[DFT (PBEsol)] CuLaS2(11-20) slab (space group P3m1), 10.1 Å slab: surface formation energy = 0.5 J m-2
[DFT (PBEsol)] β′-Cu4Ti(100) slab, 8.7 Å slab: surface formation energy = 2.4 J m-2
[SevenNet-l3i5 (machine-learned potential)] ScHfRhZn (space group F-43m), Ni substituting for Rh, 1 in 8: energy of substitution = 0.9 eV
[DFT-LDA] V6Mo2Mn (space group C2/m), (001) surface, 6.3 Å film (remark: doubtful: it includes the strain energy of another functional's geometry): surface formation energy = 3.5 J m-2
[DFT-LDA] 3R-GaSe, ruthenium on the gallium site (site 2 of 2), substituted fraction x = 1/14 (remark: doubtful: it includes the strain energy of another functional's geometry): energy of substitution = 3.1 eV
[r2SCAN meta-GGA] HfFeP (space group Pnma), As substituting for P, 1 in 8: DOS within ~0.4 eV of EF = 0.623 states/eV per atom
[DFT-LDA] Al2BP2As(11-20) slab (space group P3m1), 3.7 Å slab (remark: doubtful: it includes the strain energy of another functional's geometry): surface formation energy = 0.8 J m-2
[DFT (PBEsol)] RbH2SeI (space group Pmma), S substituting for I, 1 in 8: M_tot per cell = 1 μ_B, max. atomic spin moment ms = 0.099 μ_B
[DFT (PBEsol)] HfTa4Nb2C7 (space group P-1): DOS within ~0.4 eV of EF = 0.302 states/eV per atom
[DFT (PBEsol)] AlRu2W (space group Fm-3m): volume per atom = 14 Å³ per atom
[r2SCAN+D3(BJ)-ATM] Nb2ZrHfN4(11-20) slab (space group P3m1), 6.1 Å slab: surface formation energy = 2.8 J m-2
[BLYP] LiAuS2 (space group C2/m), (100) surface, 16.8 Å film: EA = 5.2 eV
[r2SCAN meta-GGA] VF3(001) slab (space group Pnma), 7.8 Å slab: DOS within ~0.2 eV of EF = 0.319 states/eV per atom, spin polarisation of the electronic states near the Fermi level = 100 %, max. atomic spin moment ms = 1.931 μ_B
[SevenNet-l3i5 (machine-learned potential)] Mg4ZnSTeSe3 (space group P1): ΔEf = -1.1 eV atom⁻¹
[DFT (PBEsol)] AlCo2YC (space group Cmcm): volume per atom = 13 Å³ per atom
[PET-MAD-S 1.6 (machine-learned potential)] GaAlBaSe4 (space group Ama2): ΔEf = -1.4 eV atom⁻¹
[SevenNet-0 (machine-learned potential)] Pt8Sb (space group I4/mmm): incompressibility = 217 GPa
[HSE06 hybrid DFT] ZnAgTi4(110) slab (space group P4/mmm), 6.2 Å slab: electron work function = 4.3 eV
[DFT-LDA] alpha-GeS, 2D form, 4 ML: energy of cleavage = 0.5 J m-2
[DFT (PBEsol)] NiRu4(010) slab (space group Immm), 5.5 Å slab: theoretical energy gap = 0.0 eV
[DFT-LDA] ilmenite-type MnNaCl3: max. atomic spin moment ms = 4.368 μ_B, spin-orbit-induced magnetic anisotropy energy (positive for an easy axis) = 0.005 meV per atom, magnetocrystalline anisotropy energy per unit volume (positive values favor an easy axis) = 0.041 MJ/m³, atomic orbital magnetic moment (most magnetic element) = 0.004 μ_B
[r2SCAN meta-GGA] Ni4Ru(110) slab (space group I4/m), 4.0 Å slab: surface formation energy = 2.7 J m-2
[WC] AlPdPt6 (space group P4/mmm): DOS within ~0.4 eV of EF = 0.939 states/eV per atom
[HSE06 hybrid DFT] Sn2Bi3InSe8 (space group C2/m), S substituting for Se (next to 3 Bi), 6.25% S: unit-cell edge length a = 13.77 Å, b = 4.110 Å, unit-cell edge length c = 15.61 Å, avg. dopant–NN distance (3 neighbors) = 2.729 Å, change in cell volume per atom = -0.470 %